According to r2SCAN+rVV10, SiMe3(OH) adsorbed on bare anatase TiO2(101) (coverage 0.86 per nm², intact) has a deformation energy of the surface of 0.24 eV, a deformation energy of the adsorbate of 0.08 eV, an interaction energy of the deformed adsorbate and surface of -1.66 eV and a nonlocal dispersion term of the adsorption energy of -0.36 eV.
At the B2GP-PLYP-D3(BJ)//ωB97X-D3(BJ) level, the PO2⁻ + Cl dissociation channel of electron attachment to an isolated PO2Cl molecule (remark: not checked against measurements) shows a thermochemical threshold energy at 0 K of 0.06 eV.
At the r2SCAN+rVV10 level, one CO molecule in non-crystalline SiO2 of normal mass density from a bond-switching simulation (at one cell's lowest site, centred 3 Å from the nearest atom of the undisturbed glass, closest contact C to O 2.97 Å, at rest) (remark: the glass is a bond-switching model) shows a harmonic wavenumber of the guest with the glass held still (highest mode) of 2180 cm-1, a harmonic wavenumber of the guest with the glass held still (2nd highest mode) of 140 cm-1, a harmonic wavenumber of the guest with the glass held still (3rd highest mode) of 130 cm-1, a harmonic wavenumber of the guest with the glass held still (4th highest mode) of 90 cm-1, a harmonic wavenumber of the guest with the glass held still (5th highest mode) of 90 cm-1 and a harmonic wavenumber of the guest with the glass held still (6th highest mode) of 60 cm-1.
At the PBEsol level, Y on Mo's site at the 1/2⟨111⟩ edge dislocation in Mo (Im-3m) (Burgers vector 1/2⟨111⟩, line along ⟨112⟩, glide plane (110), one defect per 7.7 Å of line) shows a distance from Y to its nearest atom (at the core) of 2.81 Å, a Löwdin charge of Y (at the core) of -0.28 e, a distance of its best site from the core's centre of 1.7 Å and an excess Voronoi volume of its best site in the clean core of 15.5 %.